Simulation summary

PBEsol ΔSCF on r2SCAN+rVV10 geometries predicts that a surface Ta atom (bonded to 2 H and 10 Ta, and to Si of the adsorbate; 0.1 Å above the adsorbate-free surface's top heavy atom; one of 2 alike) beside reacted trisilylamine (split into H3NSi3 (on Ta) and 6 × H (on Ta)) on clean Ta(110) (coverage 0.81 per nm²) (remark: its lab check passed, but had no case like this; other products may be lower) has an E_B(Ta 4f7/2) (E_F = 0, calibrated to one experimental line) of 21.90 eV and a Ta 4f7/2 chemical shift referenced to the substrate's own Ta 4f7/2 line of 0.33 eV.